DFT results

Ti3PtSi4 in Amm2, constrained to the PtNi3Si4 lattice by GGA-PBEsol → nearest-neighbor distance averaged over all atoms 2.340 Å, average distance from the Ti site to the atoms in its nearest-neighbour shell 2.552 Å
WNbS3Se in P3m1, (0001)-plane biaxial strain: +2.4%, cell clamped out of plane by PBE+D3(BJ) → nearest-neighbor distance averaged over all atoms 2.474 Å, distance from selenium to the closest atom in its first coordination shell 2.556 Å, largest Se–ligand distance in the first coordination shell 2.556 Å
Bi2NiTe4, nanosheet by r²SCAN → nearest-neighbor distance averaged over all atoms 2.897 Å, z_max − z_min of the atomic positions 10.87 Å, unit cell dimension a 4.156 Å, ⟨d⟩ from the Ni site to its 6 NNs 2.731 Å
TiSi3O8 in P3m1, constrained to the GeSi3O8 lattice by GGA-PBE → nearest-neighbor distance averaged over all atoms 1.613 Å, ⟨d⟩ from the Ti site to its 4 NNs 1.763 Å
K3SbTe4 in R3c, -2.4% uniaxial strain along [11-20], other dimensions held by GGA-PBE → nearest-neighbor distance averaged over all atoms 3.044 Å, distance from tellurium to the closest atom in its first coordination shell 2.766 Å, largest Te–ligand distance in the first coordination shell 2.774 Å
GaScO3 in R3c, constrained to the ScAlO3 lattice by GGA-PBEsol → nearest-neighbor distance averaged over all atoms 1.913 Å, ⟨d⟩ from the Ga site to its 6 NNs 1.955 Å
HfCdO3 in C2/m by GGA-PBEsol (remark: doubtful) → nearest-neighbor distance averaged over all atoms 2.065 Å, unit cell dimension a 12.01 Å, ⟨d⟩ from the Hf site to its 6 NNs 2.109 Å
Hg2Pb2SeTe3 in Cm, constrained to the Cd2Hg2SeTe3 lattice by GGA-PBE → nearest-neighbor distance averaged over all atoms 2.852 Å, ⟨d⟩ from the Pb site to its 4 NNs 3.078 Å
CrAsS4, nanosheet, biaxial in-plane strain ε = +1.5% by r²SCAN (remark: not the ground state) → nearest-neighbor distance averaged over all atoms 2.219 Å, z_max − z_min of the atomic positions 3.604 Å, distance from sulfur to the closest atom in its first coordination shell 2.149 Å, largest S–ligand distance in the first coordination shell 2.483 Å
ordered Sn0.5Ge0.5O2 in Cmmm, (010)-plane biaxial strain: +3%, cell clamped out of plane by GGA-PBE → nearest-neighbor distance averaged over all atoms 2.006 Å, distance from oxygen to the closest atom in its first coordination shell 1.977 Å, largest O–ligand distance in the first coordination shell 2.113 Å
AlYSc2O6 in R3, constrained to the Sc2InAlO6 lattice by GGA-PBE → nearest-neighbor distance averaged over all atoms 1.995 Å, ⟨d⟩ from the Y site to its 6 NNs 2.270 Å
Ba2ZrRuO6 in Fm-3m, -3% biaxial strain in the (001) plane, other dimensions held by GGA-PBE → nearest-neighbor distance averaged over all atoms 2.156 Å, distance from ruthenium to the closest atom in its first coordination shell 1.962 Å, largest Ru–ligand distance in the first coordination shell 2.018 Å
NiTiGeSi in Pmn21, [001], [100] shear strain component = +4.5% by GGA-PBE → nearest-neighbor distance averaged over all atoms 2.427 Å, distance from silicon to the closest atom in its first coordination shell 2.347 Å, largest Si–ligand distance in the first coordination shell 2.695 Å
CuO, sheet, on the lattice of SnO by GGA-PBEsol → nearest-neighbor distance averaged over all atoms 1.912 Å, ⟨d⟩ from the Cu site to its 4 NNs 1.912 Å
AlScYN3 in Cm, +3% uniaxial deformation along [010], cell otherwise fixed by r²SCAN → nearest-neighbor distance averaged over all atoms 2.208 Å, distance from aluminum to the closest atom in its first coordination shell 2.086 Å, largest Al–ligand distance in the first coordination shell 2.232 Å
cubic SnCsBr3 in Pm-3m, +2% uniaxial deformation along [110], cell otherwise fixed by GGA-PBE → nearest-neighbor distance averaged over all atoms 3.212 Å, distance from cesium to the closest atom in its first coordination shell 4.179 Å, largest Cs–ligand distance in the first coordination shell 4.263 Å
Ti2SrBaO6 in Imm2, (001)-plane biaxial strain: +1.5%, cell clamped out of plane by GGA-PBEsol → nearest-neighbor distance averaged over all atoms 2.059 Å, distance from barium to the closest atom in its first coordination shell 2.726 Å, largest Ba–ligand distance in the first coordination shell 2.868 Å
AlInSc2O6 in P-6m2, constrained to the Sc2GaAlO6 lattice by GGA-PBEsol → nearest-neighbor distance averaged over all atoms 1.939 Å, ⟨d⟩ from the In site to its 5 NNs 1.978 Å
Sc2GaN3 in Pm, on the lattice of In2GaN3 by GGA-PBEsol → nearest-neighbor distance averaged over all atoms 2.057 Å, ⟨d⟩ from the Sc site to its 4 NNs 2.117 Å
ordered Mg0.75Zn0.25O in C2/m, [100], [010] shear strain component = +4.5% by GGA-PBEsol → nearest-neighbor distance averaged over all atoms 2.068 Å, distance from oxygen to the closest atom in its first coordination shell 2.064 Å, largest O–ligand distance in the first coordination shell 2.197 Å
InCu2AlO4 in P2/m, constrained to the ScCu2InO4 lattice by GGA-PBE → nearest-neighbor distance averaged over all atoms 1.957 Å, ⟨d⟩ from the Al site to its 6 NNs 2.058 Å
NbMoSe3Te in P3m1, +1.6% biaxial strain in the (0001) plane, other dimensions held by PBE+D3(BJ) → nearest-neighbor distance averaged over all atoms 2.607 Å, distance from tellurium to the closest atom in its first coordination shell 2.786 Å, largest Te–ligand distance in the first coordination shell 2.786 Å
NaMoO2 in R-3m, +2.4% biaxial strain in the (0001) plane, other dimensions held by GGA-PBEsol → nearest-neighbor distance averaged over all atoms 2.187 Å, distance from oxygen to the closest atom in its first coordination shell 2.140 Å, largest O–ligand distance in the first coordination shell 2.327 Å
ordered Zr0.5Ti0.5O2 in Cmmm, (100)-plane biaxial strain: +1.6%, cell clamped out of plane by GGA-PBE → nearest-neighbor distance averaged over all atoms 2.023 Å, distance from titanium to the closest atom in its first coordination shell 1.987 Å, largest Ti–ligand distance in the first coordination shell 2.040 Å